Calculated properties

ordered Ge0.75Si0.25 [No. 186] was studied in Tersoff (force field), where its lowest q = 0 optical phonon frequency ν_opt (minus sign if imaginary) equals 73.74 1/cm.